Calculated properties

| Compound | Space group | Method | RPA correction to the energy relative to the starting structure [meV per atom] | RPA energy relative to the starting structure [meV per atom] | Decrease in energy relative to the starting polymorph on applying the RPA [meV per atom] |
|---|---|---|---|---|---|
| cristobalite-type phosphoryl nitride | I212121 | the RPA on two polymorphs | 0.0 | 0.0 | 0.0 |